When W2PtNi (Pmmm) (+1% biaxial strain in the (001) plane) is calculated with EAM (force field), the atomic volume is 15.4 A^3/atom.